Computed values

Within GFN1-xTB (tight binding), SnSi5Ge5C [Pm] (-2% uniaxial deformation along [100]) is found to have a DOS near EF (about ±0.4 eV) of 0.150 states/eV per atom, an E_strain of 2.582 meV/atom and a longitudinal stress in uniaxial tension (+) or compression (−) of -1.960 GPa. TiNb3Al2C2 [P-3m1] ((0001) plane strained biaxially by -1%) was studied in DFT-PBE, where its DOS near EF (about ±0.4 eV) equals 0.362 states/eV per atom, its E_strain equals 3.325 meV/atom and its avg. in-plane stress (+ = tension) equals -3.530 GPa. Within LDA (VWN), CuFeSeTe [Pmm2] (remark: doubtful) is found to have a DOS near EF (about ±0.4 eV) of 0.446 states/eV per atom. Within DFT-PBEsol, TaVSe5 [Cmcm] (P = 6 GPa) is found to have a DOS near EF (about ±0.4 eV) of 0.671 states/eV per atom. WTiV2Se8 [C2/m] was studied in DFT-PBE, where its DOS near EF (about ±0.4 eV) equals 0.612 states/eV per atom, its spin polarization near EF equals 38.41 % and its largest on-site spin moment equals 1.462 μB. TiPtSi [Pnma] (keeping the ZrPtSi lattice) was studied in AM05, where its DOS near EF (about ±0.4 eV) equals 0.545 states/eV per atom. MgCu2Zn3O6 [R3] was studied in DFT-PBE, where its DOS near EF (about ±0.4 eV) equals 0.447 states/eV per atom, its spin polarization near EF equals -61.82 % and its largest on-site spin moment equals 0.594 μB. Mo3VS8 [Imm2] was studied in GFN1-xTB (tight binding), where its DOS near EF (about ±0.4 eV) equals 0.418 states/eV per atom. Within DFT-PBE, Mo3ReS8 [Pmm2] ((010) plane strained biaxially by -3%) is found to have a DOS near EF (about ±0.4 eV) of 0.219 states/eV per atom. HfTaAl3C4 [P-6m2] was studied in DFT-PBEsol, where its DOS near EF (about ±0.4 eV) equals 0.134 states/eV per atom. Within r2SCAN+D3(BJ), C5Si7 [P3m1] (P = 1.5 GPa) is found to have a DOS near EF (about ±0.4 eV) of 0.162 states/eV per atom. Zr2TiSnS8 [P2/m] was studied in rSCAN, where its DOS near EF (about ±0.4 eV) equals 0.082 states/eV per atom. Within DFT-PBEsol, WTi2VO8 [Pm] is found to have a DOS near EF (about ±0.4 eV) of 0.373 states/eV per atom, a spin polarization near EF of 41.59 % and a largest on-site spin moment of 1.186 μB. HfTaN [Pm] was studied in DFT (r2SCAN), where its DOS near EF (about ±0.4 eV) equals 0.313 states/eV per atom. Within DFT (r2SCAN), Co3In2Te2 [R-3m] (spins ferromagnetic) is found to have a DOS near EF (about ±0.4 eV) of 0.426 states/eV per atom, a spin polarization near EF of -27.36 % and a largest on-site spin moment of 1.569 μB. HfMoSi [Pnma] (sheared by +2.25% between the [100] and [010] axes) was studied in DFT-PBEsol, where its DOS near EF (about ±0.4 eV) equals 0.438 states/eV per atom, its E_strain equals 3.690 meV/atom and its shear stress τ equals 3.258 GPa. CuFe2Co2Ni7 [P-4m2] was studied in DFT (r2SCAN), where its DOS near EF (about ±0.4 eV) equals 0.764 states/eV per atom, its spin polarization near EF equals -64.05 % and its largest on-site spin moment equals 3.012 μB. Pt8Ge3Si5 [Pm] (+2% uniaxial deformation along [100]) was studied in DFT-PBEsol, where its DOS near EF (about ±0.4 eV) equals 0.278 states/eV per atom. Within DFT-PBE, Hf3W3Al2C4 [P-3m1] is found to have a DOS near EF (about ±0.4 eV) of 0.366 states/eV per atom. Within vdW-DF2, MnFeNiO4 [Imma] (+1.6% uniaxial deformation along [100]) is found to have a DOS near EF (about ±0.4 eV) of 0.305 states/eV per atom, a spin polarization near EF of 89.51 % and a largest on-site spin moment of 3.498 μB. Ru5Pt [Pmmn] (biaxially strained by +1.5% in the (001) plane, cell otherwise fixed) was studied in DFT (r2SCAN), where its DOS near EF (about ±0.4 eV) equals 0.972 states/eV per atom, its E_strain equals 14.11 meV/atom and its avg. in-plane stress (+ = tension) equals 10.78 GPa. Within DFT-PBE, a 2D sheet of vanadium ditelluride (keeping the CrTe2 lattice) is found to have a DOS near EF (about ±0.4 eV) of 0.867 states/eV per atom and a largest on-site spin moment of 1.516 μB. AgAlSb4O12 [P2/m] was studied in DFT (r2SCAN) (remark: doubtful), where its DOS near EF (about ±0.4 eV) equals 0.044 states/eV per atom. Ge3Si3P8 [Pm] was studied in TPSS (remark: doubtful), where its DOS near EF (about ±0.4 eV) equals 0.177 states/eV per atom.